DFT results

r2SCAN run on delta-Ni5Ga3 finished: minimum Ni–Ga interatomic distance = 2.38 Å, nearest-neighbour spacing d(Ni–Ni) = 2.50 Å